First-principles data

At the r2SCAN level, MoCr4Pt in F-43m, no. 216 shows a real relative permittivity (n² − k²) at 633 nm of 3.3 and an ε_2 at 633 nm of 40.

According to r2SCAN, BaGe3 in I4/mmm, no. 139 has an imaginary part of the interband dielectric function at 3 eV of 16 and an imaginary part of the interband dielectric function at 5 eV of 6.8.

At the r2SCAN level, Sc4Zn in I4/mmm shows an electronic density of states at the Fermi level N(E_F) of 0.83 per eV per atom.

At the r2SCAN level, Nb2IrB2 in P4/mbm, no. 127 shows a mean Nb Bader volume of 12.0 Å³, a mean Ir Bader volume of 17.9 Å³ and a mean B Bader volume of 9.1 Å³.

According to r²SCAN+rVV10, Rb2Ce2VSe6 in C2/m, no. 12 has a b-axis electron effective mass of 37 m_0.

According to r2SCAN, SrPdPtIn5 in Imm2, no. 44 has a stiffness coefficient c11 of 98.7 GPa, a stiffness coefficient c12 of 54.9 GPa, a stiffness coefficient c13 of 37.0 GPa, a stiffness coefficient c22 of 122 GPa, a stiffness coefficient c23 of 60.2 GPa and a stiffness coefficient c33 of 107 GPa.

According to r2SCAN, CrCoIr6 in P-6m2, no. 187 has a ρλ figure of merit along the worst transport axis of 8.21 ×10⁻¹⁶ Ω m² and a spin polarization P of the electric current of -34 %.

At the r²SCAN+U level, Ca2Cr3O8 in P-1, no. 2 shows an electric field gradient V_zz at Ca of -3.14 ×10²¹ V/m², an EFG asymmetry (Ca) of 0.53, a Ca quadrupolar coupling constant C_Q (absolute value) of 3.10 MHz and a highest pure quadrupole resonance frequency of calcium of 0.644 MHz.

At the r²SCAN+U+rVV10 level, C2H20CuLi2N6O22P6 in P-1, no. 2 shows a μ_0M_s of 0.020 T.

At the r²SCAN shifted to the HSE06 gap level, Ba4Hf3O10 in I4/mmm, no. 139 shows a n(0) of 1.99, an electronic part of the relative permittivity (ε_el) of 3.96, a refractive index at 589 nm of 2.03, a double refraction at long wavelengths of 0.017, a 589 nm birefringence of 0.018 and an Abbe number (ν_d) of 41.

At the r²SCAN+U level, Ba6Mn5O16 in Cmce, no. 64 shows a mean net atomic charge of Ba from Bader analysis of 1.61 e, a mean net atomic charge of Mn from Bader analysis of 1.93 e and a mean net atomic charge of O from Bader analysis of -1.21 e.

According to r²SCAN+rVV10, K2Sn3Br8 in C2/m, no. 12 has a conduction-band density-of-states effective mass of 0.61 m_0, a N_C (300 K) of 1.2e+19 per cm³, an energy separation between the two lowest conduction bands of 0.68 eV, a m_h of 3.4 m_0, a hole DOS effective mass of 7.5 m_0 and a N_V (300 K) of 5.1e+20 per cm³.